First-principles data

clean Cu(111) surface, reaction [C4H9O3P]H* + Hf(MeCp)2Me(OMe) → [C4H9O3P]Hf(MeCp)2(OMe)* + CH4 (Hf(MeCp)2Me(OMe) = methoxo(methyl)bis(methylcyclopentadienyl)hafnium) at a full inhibitor layer of butylphosphonic acid (bound by BuPO3H2 → PC4H10O3* + ½ H2; 5.4 per nm²), less one molecule per cell,, 1.48 nm² supercell, gas pressure 10 Pa by transition-state theory on rev-vdW-DF2//r²SCAN+rVV10 (remark: not checked against measurements; the reference layer relaxed to a lower form; with estimated vibrations) -> Arrhenius activation energy of the surface reaction starting from the adsorbed state at 250 °C 2.41 eV, log10 of the forward rate constant from the adsorbed state (s⁻¹) at 250 °C -11.6, log10 of the backward rate constant (s⁻¹) at 250 °C 6.6, log10 of the reaction probability per surface collision at 250 °C -26.4
clean Ru(0001) surface, reaction [C2H5O]* + Ru(PhEt)(Et-chd) → [C2H5O]Ru(PhEt)* + Et-chd (Ru(PhEt)(Et-chd) = (1-ethyl-1,4-cyclohexadiene)(ethylbenzene)ruthenium) at a full inhibitor layer of ethanol (bound by EtOH → C2H5O* + ½ H2; 5.7 per nm²), 1.57 nm² supercell, gas pressure 10 Pa by transition-state theory on r²SCAN+rVV10 (remark: not checked against measurements; from a constrained structure, not a true saddle; the products lie above the transition state; with estimated vibrations) -> Arrhenius activation energy of the surface reaction starting from the adsorbed state at 250 °C 2.19 eV, log10 of the prefactor of the reaction from the adsorbed state in s⁻¹ at 250 °C 15.0, log10 of the forward rate constant from the adsorbed state (s⁻¹) at 250 °C -6.1, log10 of the reaction probability per surface collision at 250 °C -26.8
amorphous Si3N4 film surface with NH2 and NH site densities of 4.3 and 4.3 nm⁻², respectively, reaction [C2F3O2]* + Mo(CO)6 → [C2F3O2]Mo(CO)5* + CO at a full inhibitor layer of CF3COOH (bound by CF3COOH + NH2* → C2O2F3* + NH3; 3.4 per nm²), 1.16 nm² supercell, gas pressure 10 Pa by transition-state theory on optB88-vdW//r²SCAN+rVV10 (remark: not checked against measurements; its edge-sharing tetrahedra may be unusually reactive; one patch of a glass that a learned potential made; the slab has a lower form; with estimated vibrations) -> Arrhenius activation energy of the surface reaction starting from the adsorbed state at 250 °C 1.39 eV, log10 of the forward rate constant from the adsorbed state (s⁻¹) at 250 °C -0.8, log10 of the backward rate constant (s⁻¹) at 250 °C 10.6, log10 of the reaction probability per surface collision at 250 °C -10.7
bare TiN(100), reaction EtOH → C2H5O* + H* (by C-H scission, on the surface's metal atoms; EtOH = ethanol), 1.16 nm² cell, gas at 10 Pa by transition-state theory on optB88-vdW//r²SCAN+rVV10 (remark: r2SCAN+rVV10 missed its lab check on sticking probabilities; with estimated vibrations) -> Arrhenius activation energy of the surface reaction starting from the adsorbed state at 250 °C 1.64 eV, log10 of the forward rate constant from the adsorbed state (s⁻¹) at 250 °C -3.2, log10 of the backward rate constant (s⁻¹) at 250 °C 2.2, log10 of the reaction probability per surface collision at 250 °C -12.6
amorphous SiO2 surface bearing 4.1 OH groups per nm², reaction O-H* + Ru(acac)3 → O-Ru(acac)2* + Hacac (Ru(acac)3 = tris(acetylacetonato)ruthenium) at a full inhibitor layer of bis(dimethylamino)dimethylsilane (bound by SiMe2(NMe2)2 + H* → SiC4H12N* + C2H7N; 2.1 per nm²), 1.45 nm² supercell, gas pressure 10 Pa by transition-state theory on r²SCAN+rVV10 (remark: not checked against measurements; crowded by its periodic images; one patch of a glass that a learned potential made; the slab has a lower form; with estimated vibrations) -> Arrhenius activation energy of the surface reaction starting from the adsorbed state at 250 °C 3.13 eV, log10 of the prefactor of the reaction from the adsorbed state in s⁻¹ at 250 °C 10.5, log10 of the forward rate constant from the adsorbed state (s⁻¹) at 250 °C -19.7
wurtzite CoO(0001) with 5.7 bridging OH per nm² (a model of cobalt's native oxide), reaction Ru(dmbd)(CO)3 → Ru(dmbd)(CO)2* + CO (Ru(dmbd)(CO)3 = tricarbonyl(2,3-dimethylbutadiene)ruthenium), 1.40 nm² cell, gas at 10 Pa by transition-state theory on optB88-vdW//r²SCAN+rVV10 (remark: r2SCAN+rVV10 missed its lab check on sticking probabilities; a lower path may exist; this method nearly closes the oxide's gap) -> Arrhenius activation energy of the surface reaction starting from the adsorbed state at 250 °C 1.00 eV, log10 of the forward rate constant from the adsorbed state (s⁻¹) at 250 °C 2.2, log10 of the backward rate constant (s⁻¹) at 250 °C 5.4, log10 of the reaction probability per surface collision at 250 °C -9.4
native oxide of tungsten, modeled as amorphous WO3 with 4.1 OH per nm², reaction O-H* + Ru(EtCp)2 → O-Ru(EtCp)* + EtCpH (Ru(EtCp)2 = bis(ethylcyclopentadienyl)ruthenium) at a full inhibitor layer of butylphosphonic acid (bound by BuPO3H2 + OH* → PC4H10O3* + H2O; 1.4 per nm²), less one molecule per cell,, 1.46 nm² supercell, gas pressure 10 Pa by transition-state theory on optB88-vdW//r²SCAN+rVV10 (remark: not checked against measurements; from a constrained structure, not a true saddle; one patch of a glass that a learned potential made; with estimated vibrations) -> Arrhenius activation energy of the surface reaction starting from the adsorbed state at 250 °C 1.07 eV, log10 of the forward rate constant from the adsorbed state (s⁻¹) at 250 °C 2.9, log10 of the backward rate constant (s⁻¹) at 250 °C 12.2, log10 of the reaction probability per surface collision at 250 °C -2.0
amorphous HfO2 surface bearing 6.7 OH groups per nm², reaction O-H* + HfCp(NMe2)3 → O-Hf(C5H5)(NMe2)2* + HNMe2 (HfCp(NMe2)3 = (cyclopentadienyl)tris(dimethylamido)hafnium) at a full inhibitor layer of methanesulfonic acid (bound by MeSO3H + OH* → CH3SO3* + H2O; 4.2 per nm²), less one molecule per cell,, 1.19 nm² supercell, gas pressure 10 Pa by transition-state theory on ωB97M-V//r²SCAN+rVV10 (remark: not checked against measurements; a spectator ligand has slipped on or left its metal; an unconfirmed saddle; one patch of a glass that a learned potential made; the reference layer relaxed to a lower form; with estimated vibrations) -> Arrhenius activation energy of the surface reaction starting from the adsorbed state at 250 °C 1.56 eV, log10 of the forward rate constant from the adsorbed state (s⁻¹) at 250 °C -7.0, log10 of the reaction probability per surface collision at 250 °C -18.9
amorphous Ta2O5 surface bearing 4.7 OH groups per nm², reaction O-H* + HfCl4 → O-HfCl3* + HCl at a full inhibitor layer of trimethoxy(propyl)silane (bound by Si(nPr)(OMe)3 + H* → SiC5H13O2* + CH4O; 1.6 per nm²), less one molecule per cell,, 1.27 nm² supercell, gas pressure 10 Pa by transition-state theory on ωB97M-V//r²SCAN+rVV10 (remark: not checked against measurements; one patch of a glass that a learned potential made; the slab has a lower form; with estimated vibrations) -> Arrhenius activation energy of the surface reaction starting from the adsorbed state at 250 °C 0.62 eV, log10 of the forward rate constant from the adsorbed state (s⁻¹) at 250 °C 7.1, log10 of the reaction probability per surface collision at 250 °C 0.0
clean Pt(111) surface, reaction HfCpCl3 → HfCl3* + C5H5* (HfCpCl3 = trichloro(cyclopentadienyl)hafnium), 1.07 nm² supercell, gas pressure 10 Pa by transition-state theory on rev-vdW-DF2//r²SCAN+rVV10 (remark: this method missed its lab check on sticking probabilities; a lower path may exist; its electronic state is in doubt; the saddle covers only part of the step; with estimated vibrations) -> Arrhenius activation energy of the surface reaction starting from the adsorbed state at 250 °C 0.66 eV, log10 of the forward rate constant from the adsorbed state (s⁻¹) at 250 °C 6.3, log10 of the backward rate constant (s⁻¹) at 250 °C -8.4, log10 of the reaction probability per surface collision at 250 °C 0.0
clean W(110) surface, reaction MoO2Cl2 → MoOCl2* + O* at a full inhibitor layer of pyridine (bound by pyridine → C5H4N* + ½ H2; 4.7 per nm²), 1.48 nm² supercell, gas pressure 10 Pa by transition-state theory on optB88-vdW//r²SCAN+rVV10 (remark: not checked against measurements; from a constrained structure, not a true saddle; the adsorbed precursor is ionized, so this holds only at about one per cell; the inhibitors move aside, over an unknown barrier; the rate leaves out the wait in a deeper state, so may be far too fast; the top may be a constrained point on the way into the layer; with estimated vibrations) -> Arrhenius activation energy of the surface reaction starting from the adsorbed state at 400 °C 0.75 eV, log10 of the forward rate constant from the adsorbed state (s⁻¹) at 400 °C 6.4, log10 of the forward turnover frequency in s⁻¹ at 400 °C, neglecting the reverse reaction 0.8
bare Si(100), with buckled dimers (p(2×2)), reaction SiH4 → SiH3* + H*, 1.18 nm² cell, gas at 10 Pa by transition-state theory on rev-vdW-DF2//r²SCAN+rVV10 (remark: this method missed its lab check on sticking probabilities; a lower path may exist) -> Arrhenius activation energy of the surface reaction starting from the adsorbed state at 250 °C 0.30 eV, log10 of the forward rate constant from the adsorbed state (s⁻¹) at 250 °C 9.2, log10 of the backward rate constant (s⁻¹) at 250 °C -5.9, log10 of the reaction probability per surface collision at 250 °C -2.7